DFT results

A neutral N vacancy in Mg2Fe2Ge2N (C2/m) was studied in r²SCAN, where its change of the net moment by a vacancy equals 0.00 μB.